First-principles data

Task: estimate the r2SCAN meta-GGA result for UNd3O6Cl3 (space group P63/m).
Answer: Vzz(Cl) -2.54 ×10²¹ V/m², ηQ(Cl) 0.84, abs(CQ) for Cl 5.02 MHz and frequency of the uppermost Cl NQR line 2.79 MHz

Q: What does r2SCAN+rVV10 give for PbSrNa2Br6 (space group R3)?
A: The mn* parallel to the (001) plane is 1.0 m_0 and the effective mass of electrons along the crystallographic c axis is 2.4 m_0.